crystal	symmetry	case	method	remark	(1+/0) donor level above the valence band [eV]	shift per unit pressure of the (+1/0) defect level measured from the valence band edge, ET − EV [meV/GPa]	pressure derivative of the (+1/0) level depth below the conduction-band minimum [meV/GPa]
monoclinic HfO2	P21/c	Sc on Hf's site next to a vacancy of O, in its lowest form at each charge	DD-r²SCAN	its two charges lie on unlike sites or axes; not checked against measurements	4.44	0	8